{"compound": "InSe", "space_group": "R3m", "system": "sheet, 3 layers", "method": "PET-OMat-S+D3(BJ) (machine-learned potential)", "cleavage energy [J m-2]": 0.3}
{"compound": "Sn4S5Se3", "space_group": "No. 8", "system": "nanosheet, 1 layer", "method": "PBE+D3(BJ)", "cleavage energy [J m-2]": 0.3}
{"compound": "Ga4TeSe3", "space_group": "No. 8", "system": "nanosheet, 1 layer", "method": "PBE+D3(BJ)", "cleavage energy [J m-2]": 0.3}
{"compound": "alpha-GeSe", "space_group": "No. 62", "system": "nanosheet, 2 layers", "method": "LDA", "cleavage energy [J m-2]": 0.4}
{"compound": "InSbTe3", "space_group": "No. 160", "system": "nanosheet, 2 layers", "method": "PBE+D3(BJ)", "cleavage energy [J m-2]": 0.5}
{"compound": "SnGeSe2", "space_group": "No. 11", "system": "nanosheet, 2 layers", "method": "rev-vdW-DF2", "remark": "doubtful", "cleavage energy [J m-2]": 0.4}
{"compound": "CdI2-type MgI2", "space_group": "No. 164", "system": "nanosheet, 1 layer", "method": "r²SCAN+D3(BJ)", "cleavage energy [J m-2]": 0.2}
{"compound": "W2MoS6", "space_group": "Cm", "system": "sheet, 1 layer", "method": "MACE-MPA-0+D3(BJ) (machine-learned potential)", "cleavage energy [J m-2]": 0.5}
{"compound": "InGaSSe", "space_group": "No. 186", "system": "nanosheet, 1 layer", "method": "PBE+D3(BJ)", "cleavage energy [J m-2]": 0.3}
{"compound": "CuI (copper iodide)", "space_group": "No. 156", "system": "nanosheet, 1 layer", "method": "PBE+D3(BJ)", "cleavage energy [J m-2]": 0.3}
{"compound": "stage-2 LiC12", "system": "nanosheet, 2 layers", "method": "r²SCAN", "remark": "doubtful: it includes the strain energy of another functional's geometry", "cleavage energy [J m-2]": 0.1}
{"compound": "In4Se3S", "space_group": "No. 8", "system": "nanosheet, 1 layer", "method": "PBE+D3(BJ)", "cleavage energy [J m-2]": 0.3}
{"compound": "TaWS4 (tantalum tungsten sulfide)", "space_group": "No. 6", "system": "nanosheet, 1 layer", "method": "rev-vdW-DF2", "cleavage energy [J m-2]": 0.4}
{"compound": "ReSTe", "space_group": "R3m", "system": "sheet, 1 layer", "method": "PBE+D3(BJ)", "cleavage energy [J m-2]": 0.6}
{"compound": "YCI", "space_group": "No. 12", "system": "nanosheet, 2 layers", "method": "rev-vdW-DF2", "cleavage energy [J m-2]": 0.3}
{"compound": "Ga2SeS", "space_group": "No. 12", "system": "nanosheet, 1 layer", "method": "r²SCAN+D3(BJ)", "cleavage energy [J m-2]": 0.3}
{"compound": "2H-SnS2", "space_group": "P-3m1", "system": "sheet, 2 layers", "method": "r²SCAN+D3(BJ)", "cleavage energy [J m-2]": 0.3}
{"compound": "MoSeTe", "space_group": "No. 156", "system": "nanosheet, 1 layer", "method": "PBE+D3(BJ)", "cleavage energy [J m-2]": 0.6}
{"compound": "SrBiS2F", "space_group": "P4/nmm", "system": "sheet, 1 layer", "method": "r²SCAN+D3(BJ)", "cleavage energy [J m-2]": 0.6}
{"compound": "WSSe", "space_group": "No. 164", "system": "nanosheet, 3 layers", "method": "PBE+D3(BJ)", "cleavage energy [J m-2]": 0.6}
{"compound": "GeSSe", "space_group": "No. 156", "system": "nanosheet, 3 layers", "method": "RPBE+D3", "cleavage energy [J m-2]": 0.3}
{"compound": "ScSbSeTe2", "space_group": "No. 160", "system": "nanosheet, 1 layer", "method": "LDA", "cleavage energy [J m-2]": 0.3}
{"compound": "Sn2PtS2Se4", "space_group": "Cm", "system": "sheet, 1 layer", "method": "PBE+D3(BJ)", "cleavage energy [J m-2]": 0.4}
{"compound": "Sn2SSe3", "space_group": "No. 7", "system": "nanosheet, 1 layer", "method": "PET-MAD-S 1.6+D3(BJ) (machine-learned potential)", "cleavage energy [J m-2]": 0.3}
{"compound": "Sn2S3Se", "space_group": "Pm", "system": "sheet, 1 layer", "method": "PET-OMat-S+D3(BJ) (machine-learned potential)", "cleavage energy [J m-2]": 0.3}
{"compound": "HfZr2Se6 (hafnium zirconium selenide)", "space_group": "No. 12", "system": "nanosheet, 1 layer", "method": "PET-OMat-S+D3(BJ) (machine-learned potential)", "cleavage energy [J m-2]": 0.4}
{"compound": "ZrSnS2Se2", "space_group": "No. 6", "system": "nanosheet, 1 layer", "method": "PBE+D3(BJ)", "cleavage energy [J m-2]": 0.4}
{"compound": "CaCdBr4 (calcium cadmium bromide)", "space_group": "No. 12", "system": "nanosheet, 1 layer", "method": "LDA", "cleavage energy [J m-2]": 0.1}
{"compound": "graphite (C)", "space_group": "No. 194", "system": "nanosheet, 1 layer", "method": "vdW-DF2", "cleavage energy [J m-2]": 0.4}
{"compound": "TiMoSe4 (titanium molybdenum selenide)", "space_group": "No. 51", "system": "nanosheet, 2 layers", "method": "PBE+D3(BJ)", "cleavage energy [J m-2]": 0.6}
{"compound": "Sn2GeSe6", "space_group": "C2/m", "system": "sheet, 2 layers", "method": "r²SCAN+D3(BJ)", "cleavage energy [J m-2]": 0.3}
{"compound": "Ge2SSe", "space_group": "No. 11", "system": "nanosheet, 3 layers", "method": "rev-vdW-DF2", "cleavage energy [J m-2]": 0.5}